Simulation summary

Formula; Space group; Theory; Cell volume per atom [Å³ per atom]
Pt2Cu; Cmcm; r²SCAN+SOC; 14.1